First-principles data

crystal  space group  theory  formation energy [eV per atom]
orthorhombic ordered Sn0.5625Si0.4375  Cmm2  PBEsol  0.13